Computed values

r2SCAN gives A15 Mo3Sn (Pm-3n) an elongation of the equilibrium shape of 1, a flatness of the equilibrium shape of 1, a share of the equilibrium shape on its main form of face of 42.6 %, a mean surface energy of the equilibrium shape of 2.25 J/m², a formation energy of a 5 nm particle of 0.342 eV per atom and a sphericity of the equilibrium shape of 0.97.
r2SCAN+U+rVV10 predicts that GdCuO2 (R-3m) has an elongation of the equilibrium shape of 1.394, a flatness of the equilibrium shape of 1, a share of the equilibrium shape on its main form of face of 77 %, a mean surface energy of the equilibrium shape of 0.97 J/m², a formation energy of a 5 nm particle of -2.426 eV per atom and a sphericity of the equilibrium shape of 0.86.
r2SCAN gives Hf2N (P4_2/mnm) an elongation of the equilibrium shape of 1.04, a flatness of the equilibrium shape of 1, a share of the equilibrium shape on its main form of face of 48 %, a mean surface energy of the equilibrium shape of 2.219 J/m², a formation energy of a 5 nm particle of -1.078 eV per atom and a sphericity of the equilibrium shape of 0.94.
r2SCAN+rVV10 predicts that Gd5N (R-3m) has an elongation of the equilibrium shape of 1, a flatness of the equilibrium shape of 1.17, a share of the equilibrium shape on its main form of face of 31 %, a mean surface energy of the equilibrium shape of 1.061 J/m², a formation energy of a 5 nm particle of -0.327 eV per atom and a sphericity of the equilibrium shape of 0.93.
r2SCAN+rVV10 gives LiSb2Te4 (R-3m) an elongation of the equilibrium shape of 1, a flatness of the equilibrium shape of 2.07, a share of the equilibrium shape on its main form of face of 45 %, a mean surface energy of the equilibrium shape of 0.29 J/m², a formation energy of a 5 nm particle of -0.241 eV per atom and a sphericity of the equilibrium shape of 0.84.
r2SCAN predicts that HfMoC2 (R3m) has an elongation of the equilibrium shape of 1.13, a flatness of the equilibrium shape of 1, a share of the equilibrium shape on its main form of face of 34 %, a mean surface energy of the equilibrium shape of 2.86 J/m², a formation energy of a 5 nm particle of -0.267 eV per atom and a sphericity of the equilibrium shape of 0.94.
r2SCAN+rVV10 predicts that Hg2CdTe2Se (Cmc2_1) has an elongation of the equilibrium shape of 1.49, a flatness of the equilibrium shape of 1.14, a share of the equilibrium shape on its main form of face of 40 %, a mean surface energy of the equilibrium shape of 0.295 J/m², a formation energy of a 5 nm particle of -0.233 eV per atom and a sphericity of the equilibrium shape of 0.90.
r2SCAN+rVV10 predicts that ordered ZnTe0.2Se0.8 (I-4m2) has an elongation of the equilibrium shape of 1, a flatness of the equilibrium shape of 1.02, a share of the equilibrium shape on its main form of face of 67 %, a mean surface energy of the equilibrium shape of 0.50 J/m², a formation energy of a 5 nm particle of -0.657 eV per atom and a sphericity of the equilibrium shape of 0.905.
r2SCAN+rVV10 predicts that Mg3Rh2Cu (Cmmm) has an elongation of the equilibrium shape of 1.04, a flatness of the equilibrium shape of 1.02, a mean surface energy of the equilibrium shape of 1.796 J/m², a formation energy of a 5 nm particle of -0.169 eV per atom and a sphericity of the equilibrium shape of 0.96.
r2SCAN+rVV10 predicts that Sc7Sb2Te2 (Imm2) has an elongation of the equilibrium shape of 1.05, a flatness of the equilibrium shape of 1.08, a share of the equilibrium shape on its main form of face of 17 %, a mean surface energy of the equilibrium shape of 1.014 J/m², a formation energy of a 5 nm particle of -0.752 eV per atom and a sphericity of the equilibrium shape of 0.96.
r2SCAN+U gives Sr2MnO4 (I4/mmm) an elongation of the equilibrium shape of 1, a flatness of the equilibrium shape of 1.597, a share of the equilibrium shape on its main form of face of 45 %, a mean surface energy of the equilibrium shape of 0.96 J/m², a formation energy of a 5 nm particle of -2.632 eV per atom and a sphericity of the equilibrium shape of 0.85.
r2SCAN gives Zr2SnC MAX phase (P6_3/mmc) an elongation of the equilibrium shape of 1.25, a flatness of the equilibrium shape of 1, a share of the equilibrium shape on its main form of face of 42 %, a mean surface energy of the equilibrium shape of 1.748 J/m², a formation energy of a 5 nm particle of -0.627 eV per atom and a sphericity of the equilibrium shape of 0.94.
r2SCAN gives Tm2Co3Si (P6_3/mmc) an elongation of the equilibrium shape of 1, a flatness of the equilibrium shape of 1.067, a mean surface energy of the equilibrium shape of 1.66 J/m², a formation energy of a 5 nm particle of -0.242 eV per atom and a sphericity of the equilibrium shape of 0.96.
r2SCAN+rVV10 gives ordered Cd0.2Zn0.8Se (I-4m2) an elongation of the equilibrium shape of 1, a flatness of the equilibrium shape of 1.003, a share of the equilibrium shape on its main form of face of 66 %, a mean surface energy of the equilibrium shape of 0.53 J/m², a formation energy of a 5 nm particle of -0.697 eV per atom and a sphericity of the equilibrium shape of 0.91.
r2SCAN predicts that TaCuGa2 (P4/mmm) has an elongation of the equilibrium shape of 1.11, a flatness of the equilibrium shape of 1, a mean surface energy of the equilibrium shape of 1.65 J/m², a formation energy of a 5 nm particle of -0.008 eV per atom and a sphericity of the equilibrium shape of 0.93.
r2SCAN gives Sc3NiC4 (Immm) an elongation of the equilibrium shape of 1.08, a flatness of the equilibrium shape of 1.156, a share of the equilibrium shape on its main form of face of 78 %, a mean surface energy of the equilibrium shape of 1.65 J/m², a formation energy of a 5 nm particle of -0.389 eV per atom and a sphericity of the equilibrium shape of 0.90.
r2SCAN gives Co3Pd5 (P4/mmm) an elongation of the equilibrium shape of 1, a flatness of the equilibrium shape of 1.17, a mean surface energy of the equilibrium shape of 1.642 J/m², a formation energy of a 5 nm particle of 0.178 eV per atom and a sphericity of the equilibrium shape of 0.94.
r2SCAN gives Co7Ir3 (Amm2) an elongation of the equilibrium shape of 1.02, a flatness of the equilibrium shape of 1, a mean surface energy of the equilibrium shape of 2.317 J/m², a formation energy of a 5 nm particle of 0.276 eV per atom and a sphericity of the equilibrium shape of 0.94.
r2SCAN gives Y2Al (Pnma) an elongation of the equilibrium shape of 1.04, a flatness of the equilibrium shape of 1.016, a share of the equilibrium shape on its main form of face of 21 %, a mean surface energy of the equilibrium shape of 1.17 J/m², a formation energy of a 5 nm particle of -0.090 eV per atom and a sphericity of the equilibrium shape of 0.96.
r2SCAN gives LaVGe3 (P6_3/mmc) an elongation of the equilibrium shape of 1, a flatness of the equilibrium shape of 1.01, a mean surface energy of the equilibrium shape of 1.27 J/m², a formation energy of a 5 nm particle of -0.447 eV per atom and a sphericity of the equilibrium shape of 0.98.
r2SCAN+rVV10 gives CaMg12 (I4/mmm) an elongation of the equilibrium shape of 1, a flatness of the equilibrium shape of 1.045, a share of the equilibrium shape on its main form of face of 24 %, a mean surface energy of the equilibrium shape of 0.83 J/m², a formation energy of a 5 nm particle of 0.138 eV per atom and a sphericity of the equilibrium shape of 0.98.
r2SCAN+rVV10 gives TbZrSb (I4/mmm) an elongation of the equilibrium shape of 1, a flatness of the equilibrium shape of 1.27, a share of the equilibrium shape on its main form of face of 38.3 %, a mean surface energy of the equilibrium shape of 1.36 J/m², a formation energy of a 5 nm particle of -0.689 eV per atom and a sphericity of the equilibrium shape of 0.93.
r2SCAN gives InHf4N3 (P6_3/mmc) an elongation of the equilibrium shape of 1.03, a flatness of the equilibrium shape of 1, a mean surface energy of the equilibrium shape of 1.86 J/m², a formation energy of a 5 nm particle of -1.310 eV per atom and a sphericity of the equilibrium shape of 0.94.
r2SCAN predicts that Ga2Al3O8 (C2/m) has an elongation of the equilibrium shape of 1.11, a flatness of the equilibrium shape of 1.64, a mean surface energy of the equilibrium shape of 0.917 J/m² and a formation energy of a 5 nm particle of -2.539 eV per atom.
r2SCAN gives heideite (FeTi2S4) (remark: with most of the surface rearranged) an elongation of the equilibrium shape of 1.08, a flatness of the equilibrium shape of 1.16, a share of the equilibrium shape on its main form of face of 53.8 %, a mean surface energy of the equilibrium shape of 0.52 J/m², a formation energy of a 5 nm particle of -1.251 eV per atom and a sphericity of the equilibrium shape of 0.84.
r2SCAN+rVV10 gives YAl3Ge3 (R-3) an elongation of the equilibrium shape of 1.13, a flatness of the equilibrium shape of 1, a share of the equilibrium shape on its main form of face of 66 %, a mean surface energy of the equilibrium shape of 0.912 J/m², a formation energy of a 5 nm particle of -0.182 eV per atom and a sphericity of the equilibrium shape of 0.89.
r2SCAN gives Ni3Pt13 (Amm2) an elongation of the equilibrium shape of 1.012, a flatness of the equilibrium shape of 1.04, a mean surface energy of the equilibrium shape of 1.79 J/m², a formation energy of a 5 nm particle of 0.153 eV per atom and a sphericity of the equilibrium shape of 0.94.
r2SCAN predicts that SrZn2Sb2 (P-3m1) has an elongation of the equilibrium shape of 1, a flatness of the equilibrium shape of 1.103, a share of the equilibrium shape on its main form of face of 80 %, a mean surface energy of the equilibrium shape of 0.33 J/m², a formation energy of a 5 nm particle of -0.528 eV per atom and a sphericity of the equilibrium shape of 0.84.
r2SCAN gives Cu2NiO3 (Pmmn) an elongation of the equilibrium shape of 1.03, a flatness of the equilibrium shape of 1.591, a mean surface energy of the equilibrium shape of 1.00 J/m² and a formation energy of a 5 nm particle of -0.770 eV per atom.
r2SCAN predicts that TiNb6Mo3 (P2_1/m) has an elongation of the equilibrium shape of 1.01, a flatness of the equilibrium shape of 1.01, a mean surface energy of the equilibrium shape of 2.528 J/m², a formation energy of a 5 nm particle of 0.268 eV per atom and a sphericity of the equilibrium shape of 0.95.
r2SCAN gives Zr3SiO8 (I-42m) an elongation of the equilibrium shape of 1, a flatness of the equilibrium shape of 1.09, a share of the equilibrium shape on its main form of face of 29 %, a mean surface energy of the equilibrium shape of 1.523 J/m², a formation energy of a 5 nm particle of -3.407 eV per atom and a sphericity of the equilibrium shape of 0.96.
r2SCAN gives Sc6SiSe5 (C2/m) an elongation of the equilibrium shape of 1, a flatness of the equilibrium shape of 1.004, a share of the equilibrium shape on its main form of face of 66 %, a mean surface energy of the equilibrium shape of 0.63 J/m², a formation energy of a 5 nm particle of -1.584 eV per atom and a sphericity of the equilibrium shape of 0.81.